## a-Ti₀.₅₀Ge₀.₅₀/Ge contact sample 2 with interstitial B in the film (site 1, neighbors: 3 Ti, 5 Ge)
a tunnelling model on r²SCAN (our DFT code, unrelaxed) results
log10(ρc [Ω·cm²]): -9.00

## antimony replacing silicon at site 4 (surrounded by 2 Ti and 2 Si) in atomic plane 1 of sample 8 of an amorphous Ti₀.₅₀Si₀.₅₀ contact on silicon
r²SCAN (VASP, relaxed, spin orbit: False) results
energy change on segregation from the bulk: -1.72 eV
electron SBH shift: -0.213 eV
volume change on adding the dopant: 7.03 Å3

## Σ5(210) grain boundary in cobalt with boron segregated to interstitial site 1
r²SCAN (our DFT code, relaxing) results
mean segregation energy ΔE_seg per point defect: -2.28 eV
grain boundary energy: -1.18 J/m²
grain boundary expansion: 0.418 Å
specific resistance: 0.6184 fΩ m²

## Cu Σ5(100) twist boundary with V_Cu at the loose site and V_Cu at the tight site
PET-MAD (a learned potential) results
mean segregation energy ΔE_seg per point defect: -0.472 eV
grain boundary energy: 1.54 J/m²
grain boundary expansion: 0.600 Å

## B substituting for Si on the film side of the interface between Si and amorphous Ti₀.₅₀Si₀.₅₀ (sample 17, site 10, coordinated by 6 Ti and 1 Si)
PET-MAD (a learned potential, unrelaxed) results
energy change on segregation from the bulk: -0.759 eV

## sample 1 of Si₀.₅Ge₀.₅ contacted by amorphous Ni₀.₅₀(Si,Ge)0.50 with the Si atom at site 1 of plane 3 (adjacent to 2 Ge and 2 Si) replaced by Ga
HSE06 with spin–orbit coupling results
energy change on segregation from the bulk: -0.405 eV
electron SBH shift: 0.425 eV

## O* on strained Os(0001) (ε = +4%)
PET-MAD (a learned potential) results
E_ads(O) at 1/4 ML: -3.85 eV
adsorption energy of oxygen on increasing the coverage from 1/4 to 1/2 ML: -3.33 eV
adsorption energy E_ads of the O added between 1/2 and 1 ML: -2.72 eV
wavenumber of the perpendicular mode of adsorbed O at 1/4 ML: 485 cm^-1

## boron dopant occupying germanium site 5, next to 4 Ti and 2 Ge atoms, in layer 1 of the interface between Si₀.₅Ge₀.₅ and amorphous Ti₀.₅₀(Si,Ge)0.50 (wide sample 9)
r2SCAN meta-GGA results
volume change on adding the dopant: -9.40 Å3
remaining energy difference once the dopant is removed: 0.00050 eV
abs(ΔV) remaining after removal of the dopant: 0.098 Å3

## O hopping along Si⁰-Si²⁺-O at a Si(001)/SiO2 interface, model B (entry 32: Si-Si 2.38 Å, Si-O-Si 143°) at +5.0% strain
r²SCAN (VASP, relaxed, arrangements: 3, test path: True) results
final-state energy relative to the initial state of the hop: 5.14 eV
energy barrier for the hop: 5.14 eV

## Se for Ge in the film (site 1, with 4 Ti, 2 Ge and 1 Si as neighbours) at a contact of amorphous Ti0.50(Si,Ge)0.50 on Si0.5Ge0.5, sample 22
HSE06 with spin–orbit coupling results
energy change on segregation from the bulk: -2.59 eV
electron SBH shift: 0.0717 eV

## S in a void of the film (site 3, with 2 Ti and 4 Ge as neighbours) at a contact of amorphous Ti0.50(Si,Ge)0.50 on Si0.5Ge0.5, wide sample 3
PET-MAD (a learned potential, unrelaxed) results
energy change on segregation from the bulk: 0.000882 eV

## substitutional Ga on Si site 1 of plane 3, with 4 Si nearest neighbors, in sample 2 of an amorphous Ti₀.₅₀Si₀.₅₀ contact to Si
a tunnelling model on r²SCAN (VASP, relaxed, k points: 4) results
log10(ρc [Ω·cm²]): -8.93